Simulation summary

1. amorphous indium gallium magnesium oxide (In:Ga:Mg = 1:1:1 in atomic ratio) with interstitial hydrogen, S3 (154-atom structural model): r2SCAN + transition-state theory (remark: a learned potential made the glass; the activation energy is too high, to judge by measurements on In-Ga-Zn oxides) lg(D / cm² s⁻¹) at 100 °C for q = +1 -21.9, lg(D / cm² s⁻¹) at 200 °C for q = +1 -17.5, lg(D / cm² s⁻¹) at 300 °C for q = +1 -14.6, lg(D / cm² s⁻¹) at 400 °C for q = +1 -12.6
2. clean Si$_{0.5}$Ge$_{0.5}$(001)-(2×1) with a$_{in}$-plane = a_Si (ε = −2.0%), reaction N (adatom) + Si (top layer) → N (top layer) + Si (adatom) (an adatom's exchange into the top layer), surface cell area 2.36 nm²: r2SCAN+rVV10 (remark: not checked against measurements; a bare dimer is flat rather than buckled in some state; one random arrangement of the alloy) reaction energy (ΔE$_{rxn}$) 0.72 eV
3. wurtzite GaN co-doped with Sr (25% of cation sites) and Si (25% of cation sites), zero pressure, one Ga$_{24}$Sr$_{12}$Si$_{12}$N$_{48}$ SQS, single-domain state: HSE06 (remark: not checked against measurements) piezoelectric constant e$_{31}$ -0.58 C m⁻², piezoelectric constant e$_{15}$ 0.00 C m⁻², e31,f piezoelectric coefficient of a substrate-clamped film -0.56 C m⁻²
4. α-aluminium oxide (R$\bar{3}$c), C$_{\mathrm{O}}$-Cu$_{\mathrm{i}}$ pair, charge 0, spin 1/2, about C1 symmetry, nucleus: O with 4 Al at 1.92 to 2.07 Å and 1 Cu at 2.05 Å, 2.05 Å from the atom with the most spin: r2SCAN on HSE06 geometries (remark: in a test radical the isotropic part was over 25% off the all-electron value) a$_{iso}$(¹⁷O) -39.7 MHz, ¹⁷O anisotropic hfi parameter (A∥ − a)/2 -7.83 MHz
5. aqueous-phase [Pd(C$_2$H$_4$NO$_2$)(OH)(H$_2$O)], square planar, singlet, ligand bound by 1 amine N and 1 carboxyl O; ligand, in any protonation state: glycinate: B3LYP-D4/C-PCM with no outer waters maximum harmonic vibrational wavenumber 3798 cm^-1
6. amorphous AlOF, ligand transfer F* + Si(CH3)3(NMe2) → NMe2* + SiF(CH3)3, which hands NMe2 to a top Al atom (originally bonded to 4 F and 2 O), 1.39 nm² cell: rev-vdW-DF2//r2SCAN+rVV10 (remark: not checked against measurements; one site of one small amorphous model; the starting site has a lower form) E$_{ads}$ before reaction (negative = bound) -0.59 eV, ΔE$_{rxn}$ (separated reactants → separated products) -0.32 eV, final-state energy before desorption, relative to the separated reactants -1.34 eV, desorption energy of the product molecule 1.01 eV
7. F interstitial in amorphous InGaZnO$_4$, at charge -1, the F a closed-shell fluoride ion bonded to Zn at 2.01 Å, Zn at 2.10 Å, In at 2.27 Å: r²SCAN (remark: a learned potential made the glass) maximum harmonic wavenumber ν̃_max of the defect atoms, host held fixed 399 cm^-1, AIM charge q(F) of that atom -0.80 e
8. V_O with NH added, near the amorphous SiO$_2$/amorphous InGaZnO$_4$ interface, within non-crystalline SiO$_2$, 0.3 Å from interface no. 1: r²SCAN (remark: one site in one model; a nearby site is lower; a lower state of another sort isn't counted; not checked against measurements) E$_{bind}$ relative to a free NH radical (Fermi energy at the CBM of amorphous InGaZnO$_4$, positive for exothermic binding) 5.69 eV
9. hydroxylated α-cristobalite SiO$_2$(101) (single silanols, 4.9 OH/nm²), surface O atom (bonded to Si, and to Sb of the adsorbate; 0.4 Å below the adsorbate-free surface's top heavy atom) beside the adsorbed product of the step O-SbBr2* + H2O → O-SbBr(OH)* + HBr (earlier: SbBr3 binds at O-H and loses Br as HBr), coverage 0.61 × 10¹⁴ cm⁻²: r2SCAN+rVV10 (remark: the product may have lower forms) d(O–Si) 1.61 Å, O(surface)-Sb(adsorbate) bond distance 1.93 Å
10. cubic Al$_8$SbAs$_7$ (F$\bar{4}$3m), point defect Ru$_{\mathrm{Al}}$, ordered alloy, 16e site, first shell of 3 As and 1 Sb atoms, mean neighbour distance 2.49 Å: HSE06 (remark: less sure for a partly filled d or f shell) (0/+) thermodynamic transition level above the valence band edge 0.75 eV, (0/+) thermodynamic transition level below the conduction band edge 0.92 eV, (−/0) thermodynamic transition level above the valence band edge 1.28 eV, (−/0) thermodynamic transition level below the conduction band edge 0.39 eV
11. rutile stannic oxide, point defect Cd$_{\mathrm{Sn}}$, charge -1, spin 1/2, about C2h symmetry, nucleus: Sn with 6 O at 1.99 to 2.08 Å, 2.04 Å from the atom with the most spin, mean of 2 alike: DD-PBE0 on HSE06 geometries spin-up minus spin-down electron count in the atom's Voronoi cell -0.003 electrons
12. the aqueous equilibrium [La(C2H5O7P2)(H2O)5] ⇌ [La(C2H4O7P2)(H2O)5]⁻ + H⁺, ligand, in any protonation state: 1-hydroxyethane-1,1-diphosphonate: r2SCAN-D4/SMD//B3LYP-D4 with 12 explicit outer waters (remark: the same calculation in ωB97M-V/SMD missed its lab check; the method's mean absolute error on like measurements is 2.6 log units) −log₁₀ K$_a$ (T = 25 °C) 3.5
13. bare tetragonal SrTiO3(001), SrO-ended, ordered monolayer of the thiol C4H10S (R-SH → RS* + H*, R = butyl, H* on a surface anion), 3.3 × 10¹⁴ molecules/cm², 1 per cell: optB88-vdW on rev-vdW-DF2 geometries (remark: this kind of calculation missed its lab check; such changes were mostly too negative) work function change upon coating (vacuum level shift, no band bending) 2.24 eV
14. interstitial H in the near-interface region of a pseudomorphic In$_{0.5}$Ga$_{0.5}$P/GaAs(001) heterostructure, depth 4.2 Å in GaAs from interface 1, 1 As + 1 Ga neighbours for q = +1, 1 Ga for q = -1: HISS (remark: one site in one model; a metastable level in HSE06; the same calculation in HSE06 missed its lab check) energy of the +1/0 transition level relative to the valence-band edge of GaAs 1.41 eV, energy of the 0/-1 transition level relative to the valence-band edge of GaAs 0.67 eV
15. wurtzite aluminum nitride (P6$_3$mc), Ga$_{\mathrm{Al}}$-Vac$_{\mathrm{N}}$ pair, charge +2, spin 1/2, about Cs symmetry, nucleus: Ga with 3 N at 1.89 to 1.90 Å, part of the defect and with the most spin: HSE06 (remark: the isotropic part lacks core polarization) Fermi contact term for ⁶⁹Ga 156 MHz, axial hyperfine coupling constant b of ⁶⁹Ga (with A∥ = a + 2b) 40.1 MHz
16. trigonal tin(IV) sulfide (SnS$_2$) (P$\bar{3}$m1), 1T, tensile strain along [2$\bar{1}$$\bar{1}$0] with all other stresses allowed to relax: r2SCAN+rVV10 stored elastic energy at 15% elongation 127.7 meV atom⁻¹